First-principles data

## InGaZnO4 (amorphous, low density, 4.75 g/cm³), O atom (bonded to 1 In and 2 Zn; 2.96 Å from the defect) at an O vacancy holding one H (charge +1; as H on metal; the missing O was bonded to 2 Ga and 1 Zn; nearest metals Ga at 1.7 Å, Ga at 1.9 Å, Zn at 2.3 Å, Ga at 3.6 Å and In at 3.8 Å)
r²SCAN results
remark: such values missed their lab check; a learned potential made the glass
¹⁷O quadrupolar coupling constant C_Q: 5.51 MHz
quadrupolar asymmetry parameter ηQ: 0.06

## amorphous In-Ga-Zn oxide (In:Ga:Zn = 1:2:1), O atom (bonded to 1 In, 1 Ga and 1 Zn; 3.52 Å from the defect) at interstitial H (charge +1; as a hydroxyl; nearest metals In at 2.7 Å, Ga at 2.9 Å, In at 2.9 Å, Ga at 3.2 Å and Ga at 3.3 Å)
LAK on r²SCAN geometries results
remark: such values missed their lab check; a learned potential made the glass; includes a lasting rearrangement of the glass
¹⁷O quadrupolar coupling constant C_Q: 4.59 MHz